Computed values

## monoclinic ZrO$_{2}$, O self-interstitial paired with a substitutional Hf impurity at the Zr site, charge -2, atom: Zr with 8 O at 2.07 to 2.40 Å, 2.1 Å from the defect
PBEsol ΔSCF on r2SCAN geometries results
remark: such values missed their lab check, which had only other elements
core-level Zr 3d binding-energy shift (relative to the perfect crystal): -0.57 eV

## Hf$_{0.5}$Zr$_{0.5}$O$_{2}$ on SiO$_{2}$ (both amorphous), Zr atom (bonded to 6 O at 2.01 to 2.47 Å; 4.5 Å from the defect's centre; 6.1 Å into the amorphous Hf0.5Zr0.5O2 from the interface) at interstitial H (charge -1; 3.0 Å into the amorphous Hf0.5Zr0.5O2 from the interface) in a stack
r2SCAN ΔSCF on HSE06 geometries results
remark: atoms' shifts narrowly missed their lab check; one small model of the interface
core-level Zr 3d binding-energy shift (relative to the mean line inside the amorphous Hf0.5Zr0.5O2 without the defect): 0.11 eV

## ZrO$_{2}$ on Al$_{2}$O$_{3}$ (both amorphous), Zr atom (bonded to 6 O at 1.98 to 2.79 Å; 2.3 Å from the defect's centre; 1.7 Å into the amorphous ZrO2 from the interface) at an O vacancy (charge +2; 1.8 Å into the amorphous ZrO2 from the interface) in a stack
PBEsol ΔSCF on HSE06 geometries results
remark: atoms' shifts narrowly missed their lab check; one small model of the interface; includes a wider rearrangement of the stack
core-level Zr 3d binding-energy shift (relative to the mean line inside the amorphous ZrO2 without the defect): 0.61 eV
initial-state part of the Zr 3d shift (relative to the mean line inside the amorphous ZrO2 without the defect): 0.52 eV
final-state (screening) part of the Zr 3d shift (relative to the mean line inside the amorphous ZrO2 without the defect): 0.09 eV